{"compound": "trigonal As1 Bi1 Cs3 Li2 Rb1", "space_group": "P3m1, no. 156", "method": "PBEsol", "formation energy per atom [eV/atom]": -0.37}
{"compound": "orthorhombic ordered Mo0.25W0.75Te2", "space_group": "Imm2, no. 44", "system": "-1% biaxial strain in the (010) plane", "method": "r²SCAN+rVV10", "remark": "doubtful", "harmonic average of the effective mass of holes over crystal directions [m_0]": 0.523}